Calculated properties

- amorphous SiO2 surface bearing 4.1 OH groups per nm², reaction O-[C4H12NSi]* + HfCp2Cl2 → O-Hf(C5H5)2Cl* + [C4H12NSi]Cl (HfCp2Cl2 = dichlorobis(cyclopentadienyl)hafnium) at a full inhibitor layer of bis(dimethylamino)dimethylsilane (bound by SiMe2(NMe2)2 + H* → SiC4H12N* + C2H7N; 2.1 per nm²), less one molecule per cell,, 1.45 nm² slab cell, gas phase at 10 Pa: transition-state theory on ωB97M-V//r2SCAN+rVV10 (remark: not checked against measurements; a spectator ligand has slipped on or left its metal; one patch of a glass that a learned potential made; the reference layer relaxed to a lower form; the slab has a lower form; with estimated vibrations) log10 of the net rate per site in s⁻¹, ignoring competing reactions (150 °C) -27.1, log10 of the net rate per site in s⁻¹, ignoring competing reactions (250 °C) -22.4, log10 of the net rate per site in s⁻¹, ignoring competing reactions (350 °C) -19.1